sinoite (Si2N2O), Cu on the Si site, charge -2, spin 1/2, about C1 symmetry, nucleus: Si with 1 O at 1.63 Å and 3 N at 1.65 to 1.74 Å, 2.98 Å from the atom with the most spin
functional: HSE
net spin within the atom's Voronoi cell: 0.003 electrons
integrated s spin density inside the atomic PAW sphere: -0.001 electrons
atomic d spin population ρ_d (PAW sphere): 0.002 electrons

c-Si, pair made of interstitial C and interstitial C, charge -1, spin 1/2, about Cs symmetry, nucleus: Si with 4 Si at 2.31 to 2.36 Å, 3.35 Å from the atom with the most spin, mean of 2 alike
functional: PBEsol on HSE06 geometries
net spin within the atom's Voronoi cell: 0.043 electrons

4H-SiC (P63mc), interstitial B, 4H polytype, charge +2, spin 1/2, about C3v symmetry, nucleus: Si with 4 C at 1.88 to 1.91 Å, 3.93 Å from the atom with the most spin, mean of 3 alike
functional: DD-PBE0 on HSE06 geometries
net spin within the atom's Voronoi cell: 0.004 electrons

monoclinic HfO2 (P21/c), pair made of interstitial N and F on the O site, charge +1, spin 1/2, on the O site with 3 Hf at a mean 2.08 Å, about C1 symmetry, nucleus: Hf with 7 O at 2.07 to 2.29 Å and 1 N at 2.27 Å, 2.27 Å from the atom with the most spin
functional: DD-PBE0 on HSE06 geometries
remark: this charge is never the stable one
net spin within the atom's Voronoi cell: -0.007 electrons

α-quartz SiO2 (P3221), F on O's site next to a vacancy of Si, charge -2, spin 1/2, about C1 symmetry, nucleus: Si with 4 O at 1.61 to 1.62 Å, 4.23 Å from the atom with the most spin
functional: HSE
remark: HSE06, which gave the structure, may spread the hole too far
net spin within the atom's Voronoi cell: 0.001 electrons
p-projected spin magnetization within the atom's PAW sphere: 0.001 electrons

HfZrO4 (hafnium zirconium oxide) (Pc), pair made of an O-site vacancy and N on the O site, polar orthorhombic phase, Hf and Zr in alternate (001) planes, charge 0, spin 1/2, on the O site with 1 Hf and 2 Zr at a mean 2.11 Å and the O site with 2 Hf and 2 Zr at a mean 2.19 Å, about C1 symmetry, nucleus: Hf with 6 O at 2.06 to 2.27 Å and 1 N at 2.15 Å, 6.1 Å from the atom with the most spin
functional: DD-PBE0 on HSE06 geometries
net spin within the atom's Voronoi cell: 0.010 electrons

beta-Si3N4, pair made of P on the Si site and P on the Si site, charge +1, spin 1/2, about C1 symmetry, nucleus: Si with 4 N at 1.72 to 1.73 Å, 2.89 Å from the atom with the most spin
functional: r²SCAN on HSE06 geometries
remark: this charge is never the stable one
net spin within the atom's Voronoi cell: 0.032 electrons

zinc-blende GaP (F-43m), phosphorus–gallium divacancy, charge +1, spin 1/2, about Cs symmetry, nucleus: Ga with 4 P at 2.34 to 2.38 Å, 2.35 Å from the atom with the most spin, mean of 2 alike
functional: r²SCAN on HSE06 geometries
net spin within the atom's Voronoi cell: 0.011 electrons

zinc-blende SiGe (F-43m), interstitial H, an ordered alloy, charge 0, spin 1/2, about C3v symmetry, nucleus: Si with 4 Ge at 2.40 to 2.41 Å and 1 H at 2.54 Å, 5.92 Å from the atom with the most spin, mean of 3 alike
functional: DD-PBE0 on HSE06 geometries
remark: this charge is never the stable one; probably depends on the cell's size; sensitive to the k-mesh
net spin within the atom's Voronoi cell: 0.014 electrons

hexagonal La2O3 (P-3m1), F on O's site, charge 0, spin 1/2, on the O site with 6 La at a mean 2.73 Å, about C3v symmetry, nucleus: La with 7 O at 2.33 to 2.75 Å, 3.86 Å from the atom with the most spin, mean of 3 alike
functional: HSE
remark: this charge is never the stable one; the defect's images may have set the spin's place
net spin within the atom's Voronoi cell: 0.006 electrons
atomic d spin population ρ_d (PAW sphere): 0.003 electrons
f component of the site's PAW-sphere spin magnetisation: 0.002 electrons

rutile SnO2, N on the O site, charge 0, spin 1/2, about C2v symmetry, nucleus: Sn with 6 O at 2.04 to 2.07 Å, 4.7 Å from the atom with the most spin
functional: HSE
net spin within the atom's Voronoi cell: -0.001 electrons